{"formula": "hcp elemental lithium", "case": "(0001) slab, slab thickness = 10.0 Å", "xc": "DFT-LDA", "remark": "doubtful: it includes the strain energy of another functional's geometry", "surface formation energy [J m-2]": 0.53}
{"formula": "orthorhombic ordered Sn0.5Ge0.5O2", "sg": "Cmmm, #65", "case": "(1 0 0) slab, slab thickness = 12.9 Å", "xc": "MACE-MPA-0 (machine-learned potential)", "surface formation energy [J m-2]": 0.95}
{"formula": "marcasite-type iron diselenide", "sg": "Pnnm, #58", "case": "(1 0 0) slab, slab thickness = 9.4 Å", "xc": "DFT-LDA", "remark": "doubtful", "surface formation energy [J m-2]": 1.94}
{"formula": "tetragonal zirconium(IV) oxide", "case": "(1 0 0) slab, slab thickness = 5.4 Å", "xc": "revTPSS", "remark": "doubtful: it includes the strain energy of another functional's geometry", "surface formation energy [J m-2]": 1.71, "observed": "ZrO2 (tetragonal, P42/nmc): mean surface energy = 0.9 J/m² (nanostructure, surface enthalpy, nanocrystalline samples, area from XRD crystallite size, oxide melt solution calorimetry)"}
{"formula": "orthorhombic titanium monoboride", "sg": "Pnma, #62", "case": "(0 0 1) slab, slab thickness = 6.7 Å", "xc": "DFT (PBE)", "remark": "doubtful: it includes the strain energy of another functional's geometry", "surface formation energy [J m-2]": 3.13}
{"formula": "stishovite (SiO2)", "sg": "P42/mnm", "case": "(001) surface, 9.4 Å film", "xc": "DFT (PBE)", "remark": "doubtful: it includes the strain energy of another functional's geometry", "surface formation energy [J m-2]": 2.51, "observed": "SiO2 (phase not stated): mean surface energy = 0.2577 J/m² (powder, filler surface in air, sum of dispersion and polar components, gravimetric wetting measurement)"}
{"formula": "hexagonal RuIr", "sg": "P-6m2, #187", "case": "(11-20) slab, slab thickness = 5.4 Å", "xc": "DFT (PBEsol)", "surface formation energy [J m-2]": 3.74}
{"formula": "orthorhombic BaFe2S3", "sg": "Cmcm, #63", "case": "(1 1 0) slab, slab thickness = 13.2 Å", "xc": "DFT-LDA", "remark": "doubtful: it includes the strain energy of another functional's geometry", "surface formation energy [J m-2]": 0.56}
{"formula": "chalcopyrite cadmium germanium diphosphide", "case": "(1 1 0) slab, slab thickness = 8.1 Å", "xc": "WC", "remark": "doubtful: it includes the strain energy of another functional's geometry", "surface formation energy [J m-2]": 0.70}
{"formula": "α-rhombohedral elemental boron", "case": "(0001) slab, slab thickness = 8.3 Å", "xc": "DFT (PBEsol)", "surface formation energy [J m-2]": 3.67}
{"formula": "orthorhombic IrSbTe", "sg": "Pca2_1, #29", "case": "(1 0 0) slab, slab thickness = 12.8 Å", "xc": "PET-OMat-S (machine-learned potential)", "surface formation energy [J m-2]": 0.94}
{"formula": "fluorite-type cobalt disilicide", "sg": "Fm-3m, #225", "case": "(1 1 1) slab, slab thickness = 9.2 Å", "xc": "DFT (PBEsol)", "surface formation energy [J m-2]": 1.78}
{"formula": "orthorhombic HfZrN", "sg": "Pmn2_1, #31", "case": "(1 0 0) slab, slab thickness = 4.9 Å", "xc": "r2SCAN meta-GGA", "remark": "doubtful: it includes the strain energy of another functional's geometry", "surface formation energy [J m-2]": 2.41}
{"formula": "ZnTe", "sg": "F-43m", "case": "(110) surface, 13.1 Å film", "xc": "DFT-LDA", "surface formation energy [J m-2]": 0.48, "observed": "surface energy = 0.56 J/m² ((110) face, fracture energy, fracture experiments)"}
{"formula": "4H-metallic silver", "sg": "P6_3/mmc, #194", "case": "(0001) slab, slab thickness = 16.9 Å", "xc": "PET-OMAD-S (machine-learned potential)", "surface formation energy [J m-2]": 0.98, "observed": "Ag (Fm-3m): mean surface energy = 1.14 J/m² (crystal-vapour)"}
{"formula": "rhombohedral ZnGaAl", "sg": "R-3m, #166", "case": "(0001) slab, slab thickness = 6.9 Å", "xc": "DFT (PBEsol)", "surface formation energy [J m-2]": 0.73}
{"formula": "α-gallium sesquioxide", "sg": "R-3c, #167", "case": "(0001) slab, slab thickness = 9.0 Å", "xc": "PBE+D4", "remark": "doubtful: it includes the strain energy of another functional's geometry", "surface formation energy [J m-2]": 1.44}
{"formula": "rhombohedral Ta2BP", "sg": "R-3m, #166", "case": "(11-20) slab, slab thickness = 8.3 Å", "xc": "DFT (PBE)", "remark": "doubtful: it includes the strain energy of another functional's geometry", "surface formation energy [J m-2]": 2.54}
{"formula": "TiAgAl2", "sg": "P4/mmm", "case": "(110) surface, 10.2 Å film", "xc": "DFT (PBEsol)", "surface formation energy [J m-2]": 1.52}
{"formula": "In2GaPAs2", "sg": "Cm", "case": "(010) surface, 4.2 Å film", "xc": "revTPSS", "remark": "doubtful: it includes the strain energy of another functional's geometry", "surface formation energy [J m-2]": 0.44}
{"formula": "hexagonal MoRh", "sg": "P-6m2, #187", "case": "(11-20) slab, slab thickness = 8.2 Å", "xc": "DFT (PBE)", "remark": "doubtful: it includes the strain energy of another functional's geometry", "surface formation energy [J m-2]": 2.68}
{"formula": "zinc-blende indium mononitride", "case": "(1 1 0) slab, slab thickness = 3.6 Å", "xc": "CHGNet 0.3.0 (machine-learned potential)", "surface formation energy [J m-2]": 0.68}
{"formula": "orthorhombic TiVGe4", "sg": "F222, #22", "case": "(1 1 0) slab, slab thickness = 4.2 Å", "xc": "MACE-MPA-0 (machine-learned potential)", "surface formation energy [J m-2]": 1.03}
{"formula": "NaLiGaH2", "sg": "I4mm", "case": "(110) surface, 6.4 Å film", "xc": "DFT (PBE)", "surface formation energy [J m-2]": 0.17}
{"formula": "rhombohedral dichromium tritelluride", "sg": "R-3, #148", "case": "(11-20) slab, slab thickness = 10.2 Å", "xc": "DFT (PBEsol)", "surface formation energy [J m-2]": 0.69}
{"formula": "rutile VO2", "sg": "P42/mnm", "case": "(100) surface, 4.6 Å film", "xc": "DFT (PBE)", "surface formation energy [J m-2]": 0.61}
{"formula": "orthorhombic platinum digermanide", "sg": "Pnnm, #58", "case": "(0 1 0) slab, slab thickness = 9.3 Å", "xc": "DFT (PBE)", "surface formation energy [J m-2]": 1.12}
{"formula": "orthorhombic ordered Hf0.5Ti0.5C", "sg": "Pmmn, #59", "case": "(0 1 0) slab, slab thickness = 9.1 Å", "xc": "DFT (PBEsol)", "remark": "doubtful: it includes the strain energy of another functional's geometry", "surface formation energy [J m-2]": 1.98}
{"formula": "tetragonal Mg2PdZn", "sg": "P4/mmm, #123", "case": "(1 1 0) slab, slab thickness = 6.8 Å", "xc": "DFT (PBEsol)", "surface formation energy [J m-2]": 1.06}
{"formula": "CuPt-ordered In0.5Ga0.5Sb", "case": "(11-20) slab, slab thickness = 6.8 Å", "xc": "DFT-LDA", "remark": "doubtful: it includes the strain energy of another functional's geometry", "surface formation energy [J m-2]": 0.59}
{"formula": "monoclinic SnGeSb2Te5", "sg": "Cm, #8", "case": "(0 1 0) slab, slab thickness = 6.2 Å", "xc": "PET-OMat-S (machine-learned potential)", "surface formation energy [J m-2]": 0.06}
{"formula": "rock-salt scandium(III) nitride", "sg": "Fm-3m, #225", "case": "(0 0 1) slab, slab thickness = 4.5 Å", "xc": "DFT (PBE)", "surface formation energy [J m-2]": 1.16}